Calculated properties

According to PET-MAD-S 1.6 (machine-learned potential), CuGaSSe [Pmm2] has a lowest zone-centre optic mode frequency (negative when imaginary) of 74.00 cm⁻¹.
At the PBE level, Sn₂GeSeTe₂ [P3̄m1] shows a lowest zone-centre optic mode frequency (negative when imaginary) of -59.25 cm⁻¹.
At the MACE-MPA-0 (machine-learned potential) level, yttrium niobate [P2₁] shows a lowest zone-centre optic mode frequency (negative when imaginary) of 95.24 cm⁻¹.
According to PBE+D3(BJ), SnSSe [P3̄m1] (ε_biax = -0.8% in the (0001) plane) has a lowest zone-centre optic mode frequency (negative when imaginary) of 27.48 cm⁻¹.
At the PBEsol level, GaAlPAs [Pmm2] (ε_biax = +1% in the (001) plane) shows a lowest zone-centre optic mode frequency (negative when imaginary) of 60.05 cm⁻¹, an average ε∞ of 10.59 and a directionally averaged long-wavelength refractive index of 3.255.
At the PBEsol level, IrMnCoSi [F-43m] shows a lowest zone-centre optic mode frequency (negative when imaginary) of 202.8 cm⁻¹.
At the PET-OMat-S (machine-learned potential) level, alpha-Ti [P63/mmc] shows a lowest zone-centre optic mode frequency (negative when imaginary) of 154.5 cm⁻¹.
According to LDA, MnFe₂ [P3̄m1] (ε_biax = -4.5% in the (0001) plane) has a lowest zone-centre optic mode frequency (negative when imaginary) of 171.9 cm⁻¹.
At the SevenNet-l3i5 (machine-learned potential) level, La₃Se₄Br [C2/m] shows a lowest zone-centre optic mode frequency (negative when imaginary) of 19.09 cm⁻¹.
At the LDA level, ordered GeSe₀.₅Te₀.₅ [P4/mmm] (at 0.5 GPa) shows a lowest zone-centre optic mode frequency (negative when imaginary) of -108.3 cm⁻¹.
At the PBE+D3(BJ) level, WSSe [P3̄m1] (under uniaxial strain of +1.2% in the [11̄00] direction) shows a lowest zone-centre optic mode frequency (negative when imaginary) of 27.21 cm⁻¹.
At the LDA level, tetrataenite (NiFe) shows a lowest zone-centre optic mode frequency (negative when imaginary) of 214.8 cm⁻¹.
According to LDA, LaAlH6 [R-3m] (+1% biaxial strain in the (0001) plane) has a lowest zone-centre optic mode frequency (negative when imaginary) of -195.8 cm⁻¹.
According to SevenNet-l3i5 (machine-learned potential), CdZn3O4 [Cm] has a lowest zone-centre optic mode frequency (negative when imaginary) of 64.55 cm⁻¹.
At the PBE level, FeB-type titanium monosilicide (under uniaxial strain of -1.5% in the [010] direction) shows a lowest zone-centre optic mode frequency (negative when imaginary) of 164.8 cm⁻¹.
At the PBEsol level, CaSrZr₂O₆ [P4/mmm] shows a lowest zone-centre optic mode frequency (negative when imaginary) of -158.0 cm⁻¹, an average ε∞ of 4.657, a directionally averaged long-wavelength refractive index of 2.158 and a refractive index difference ne − no of 0.000.
At the PBE level, indium(III) phosphide [P6₃mc] (constrained to the InAs lattice) shows a lowest zone-centre optic mode frequency (negative when imaginary) of 56.37 cm⁻¹.
According to SevenNet-0 (machine-learned potential), ScAl₃O₆ [R3] has a lowest zone-centre optic mode frequency (negative when imaginary) of 234.9 cm⁻¹.
According to SevenNet-l3i5 (machine-learned potential), Li₂PCl₅ [I4/m] has a lowest zone-centre optic mode frequency (negative when imaginary) of -338.4 cm⁻¹.
At the PET-OMAD-S (machine-learned potential) level, HfSi₃CGe₃ [Pmm2] shows a lowest zone-centre optic mode frequency (negative when imaginary) of 36.09 cm⁻¹.
At the SevenNet-0 (machine-learned potential) level, InScS₃ [P6₃/mmc] shows a lowest zone-centre optic mode frequency (negative when imaginary) of 39.52 cm⁻¹.
According to PET-OMat-S (machine-learned potential), TiBiFe₂O₆ [R3] has a lowest zone-centre optic mode frequency (negative when imaginary) of 107.6 cm⁻¹.
At the SevenNet-l3i5 (machine-learned potential) level, Sc₂ZnAl [P4/mmm] shows a lowest zone-centre optic mode frequency (negative when imaginary) of 144.1 cm⁻¹.
According to GFN1-xTB (tight binding), wurtzite InN [P63mc] (+1% biaxial strain in the (11-20) plane) has a lowest zone-centre optic mode frequency (negative when imaginary) of 68.55 cm⁻¹.